First-principles data

formula; symmetry; method; remark; E_mix (ref. YTaN2O and ScTaN2O, both Ima2) [meV/atom]
monoclinic YScTa2N4O2; Cm, #8; r²SCANh; doubtful: it includes the strain energy of another functional's geometry; 3.921